When a C atom (in C2H6N; bonded to 3 H and N; C-N 1.40 Å) of reacted SiH(NMe2)3 (split into C4H12N2Si (on Ga and O), H (on Ga) and C2H6N (on Ga)) on clean β-Ga2O3(010) surface (coverage 0.73 per nm²) is calculated with HSE06 ΔSCF on r²SCAN+rVV10 geometries (remark: its lab check passed, but had no case like this; the surface is metastable, as it has a lower form; other products may be lower), the C 1s core ionization energy (relative to the vacuum level of the surface with no adsorbate, calibrated using one experimental peak) is 291.39 eV. When HfO2 in the tetragonal P42/nmc phase with 12.5% aluminum and 6.25% molybdenum substitution on the cation sublattice (stress-free, one quasi-random Hf26Al4Mo2O64 cell) is calculated with r2SCAN meta-GGA (remark: not checked against measurements; the tetragonal cell is distorted, and is tetragonal only on average), the mean electronic dielectric constant is 4.70. When the second intermediate in the aqueous cleavage of the Si-Ge bond of SiH(GeH3)2-GeH3 (a cluster model of SiGe) by HF2⁻ with NH4⁺ (3 further explicit waters, etchant at 1 mol/L, its parts already together, associative path; at this point: with the bond broken and a new group on the center) is calculated with ωB97M-V/SMD//B3LYP-D4, the Wiberg bond order between the central Si and the leaving Ge is 0.07, the intrinsic atomic orbital partial charge on the central silicon atom is 0.72 e, the leaving Ge atom charge (IAO) is -0.30 e and the WBI of the newly formed Si–F bond is 0.51. We ran RPBE//r²SCAN+rVV10 on the etch reaction Mo(s) + 2 CO(g) → Mo(CO)2(g) of bulk Mo [Im-3m] (remark: not checked against measurements) and found that its net reaction energy per atom removed is 2.67 eV. When the reaction SiH3CH3(g) → SiH3* + CH3* (dissociative adsorption; the two halves go to neighbouring atoms of two dimers in one row) at whichever two nearby dimer atoms give the lowest path (bare Ge and bare Ge) on clean Ge(001)-2×1 (2.56 nm² cell) is calculated with transition-state theory on RPBE//r²SCAN+rVV10 (remark: r2SCAN+rVV10 missed its lab check on barriers; a lower path may exist), the base-10 logarithm of the per-site rate (s⁻¹, per free site) of barrier crossing from the gas at 1 Torr and 300 °C is -14.5, the base-10 logarithm of the per-site rate (s⁻¹, per free site) of barrier crossing from the gas at 1 Torr and 400 °C is -12.2 and the base-10 logarithm of the per-site rate (s⁻¹, per free site) of barrier crossing from the gas at 1 Torr and 500 °C is -10.5. When the Y_Hf–Y_Hf pair in HfO2 [Pca21, no. 29] (charge -1, spin 1/2, about C1 symmetry, nucleus: Hf with 7 O at 2.05 to 2.21 Å, 2.12 Å from the atom with the most spin) is calculated with HSE06 hybrid DFT (remark: this charge is never the stable one; the electron may be partly the host's own; the isotropic part lacks core polarization), the A_iso(¹⁷⁷Hf) is -18.7 MHz and the axial part (A∥ − A_iso)/2 of the ¹⁷⁷Hf hyperfine tensor is -0.67 MHz. We ran HSE06 ΔSCF on r²SCAN geometries on the Li_Zn–Al_Zn pair in SeZn (charge 0, atom: Al with 4 Se at 2.37 to 2.42 Å, part of the defect) (remark: such values missed their lab check, which had only other elements) and found that its Al 2p binding energy minus that of aluminum substituting for zinc in charge state +1 is -0.39 eV. We ran RPBE-D3//r²SCAN+rVV10 on SiMe3Cl adsorbed on bare α-Al2O3(1-102) (coverage 0.82 per nm², intact) (remark: not checked against measurements; at best metastable, as a reacted form is lower in r2SCAN+rVV10) and found that its electronic adsorption energy ΔE_ads, exothermic negative is -0.83 eV.